Simulation summary

Task: estimate the HSE06 result for C replacing Hf near the interface of an amorphous HfO2 layer on amorphous InGaZn4O7 (at a depth of 1.2 Å in amorphous HfO2 from interface 1, 5-fold coordinated by O) (remark: one site in one model; a metastable level; includes a wider rearrangement of the stack; this method missed its lab check).
Answer: Fermi level above the amorphous InGaZn4O7 VBM at which charge states +1 and 0 have equal formation energy 0.96 eV, CTL (+1/0) depth below the a-InGaZn4O7 CBM 1.51 eV, Fermi level above the amorphous HfO2 VBM at which charge states +1 and 0 have equal formation energy 0.70 eV and CTL (+1/0) depth below the a-HfO2 CBM 4.85 eV